DFT results

HSE06 at r²SCAN's lattice run on diamond cubic Si, (Pt_{Si} + C_{Si}) complex, charge -1, Cs but nearly C3v symmetry, local vibrational mode: the highest of 2 finished: harmonic wavenumber (64-site cell, one k-point) = 688 cm-1